First-principles data

Within r²SCAN, Pd2 Sc1 Si2 in P4/nmm is found to have an interband imaginary permittivity ε″ at 0.5 eV of 44, an interband imaginary permittivity ε″ at 0.75 eV of 22, an interband imaginary permittivity ε″ at 1 eV of 22, an interband imaginary permittivity ε″ at 1.25 eV of 20, an interband imaginary permittivity ε″ at 1.5 eV of 17 and an interband imaginary permittivity ε″ at 2 eV of 16.
In1 Pt2 Sr1 Zn1 in I-4m2 was studied in r²SCAN, where its unscreened intraband plasma energy equals 5.70 eV, its minimum unscreened plasma energy over polarizations equals 5.63 eV, its energy of the lowest-lying plasmon equals 11.78 eV, its plasmonic figure of merit −ε′/ε″ at 633 nm equals 0.24, its solar absorptance αs (opaque) equals 37 % and its visible transmittance T_vis at a film thickness of 10 nm equals 35 %.
Ba1 Ca1 Zn2 in Amm2 was studied in r²SCAN, where its unscreened intraband plasma energy equals 3.42 eV, its minimum unscreened plasma energy over polarizations equals 1.78 eV, its energy of the lowest-lying plasmon equals 9.72 eV, its plasmonic figure of merit −ε′/ε″ at 633 nm equals 0.70, its solar absorptance αs (opaque) equals 38 % and its visible transmittance T_vis at a film thickness of 10 nm equals 44 %.
Cs2 O4 Sb1 Tl1 in I-4 was studied in r2SCAN+rVV10, where its ΔE(VB1–VB2) equals 1.14 eV.
Ba1 F5 Ga1 in C2/c was studied in r2SCAN shifted to the HSE06 gap, where its long-wavelength refractive index equals 1.45, its electronic dielectric constant equals 2.09, its refractive index at 589 nm equals 1.45, its double refraction at long wavelengths equals 0.003, its birefringence Δn at 589 nm equals 0.003 and its Abbe value equals 95.
Y3GaO in Cmcm was studied in r²SCAN, where its stiffness matrix element C11 equals 146 GPa, its stiffness matrix element C12 equals 50.5 GPa, its stiffness matrix element C13 equals 54.9 GPa, its stiffness matrix element C22 equals 141 GPa, its stiffness matrix element C23 equals 54.0 GPa and its stiffness matrix element C33 equals 166 GPa.
Within r2SCAN+U, Au1 O6 V2 in Ibam is found to have a formation energy from the elements of -1.7 eV/atom.
Within r2SCAN+rVV10, C5H7CdCl2NO2 in P212121 is found to have a hole effective mass along b of 0.78 m_0 and a hole effective mass along a of 34 m_0.
Mn1 O9 P3 in Cc was studied in r2SCAN+U, where its bulk/shear modulus ratio equals 1.64, its longitudinal wave velocity equals 5.78 km s⁻¹, its shear wave velocity equals 3.35 km s⁻¹, its mean acoustic wave velocity equals 3.72 km s⁻¹, its Debye temperature TD equals 460 K and its minimum lattice thermal conductivity κ_min equals 1.2 W/mK.
Ba4CeV3O12 in Im-3m was studied in r2SCAN with spin–orbit coupling, where its magnetic polarization J (spin only) equals 0.13 T.
Within r²SCAN, Ca2Ni3RuGe4 in P-4m2 is found to have a number of 3d electrons per nickel atom in filled states of 8.9, a centre of gravity of the occupied Ni 3d states with respect to the Fermi energy of -2.03 eV, a number of 4d electrons per ruthenium atom in filled states of 7.6, a centre of gravity of the occupied Ru 4d states with respect to the Fermi energy of -2.40 eV, a number of 4s electrons per germanium atom in filled states of 1.5 and a centre of gravity of the occupied Ge 4s states with respect to the Fermi energy of -8.98 eV.
Ag1 I3 K1 Tl1 in P21/m was studied in r2SCAN+rVV10, where its V/N equals 40 Å³/atom.
Pd1 Ru2 Ta1 in P4/mmm was studied in r²SCAN, where its V/N equals 15 Å³/atom.
Within r2SCAN+rVV10, Cr1 P3 Sr3 in Cmce is found to have a magnetisation μ0M of 0.19 T.
Ba2 F1 N1 in Fd-3m was studied in r²SCAN, where its absolute value of eQV_zz/h at the nitrogen nucleus equals 0.121 MHz, its highest ν_NQR(N) equals 0.091 MHz, its principal component of the electric field gradient at the fluorine site equals 0.59 ×10²¹ V/m² and its EFG asymmetry (F) equals 0.00.
Within r2SCAN+U, Bi1 F6 Mn1 Na1 in P-31c is found to have a V/N of 15 Å³/atom.